lead(II) oxide, two-dimensional structure by DFT-PBE => electron affinity 2.0 eV
MoTe2, sheet by DFT-PBEsol => electron affinity 3.7 eV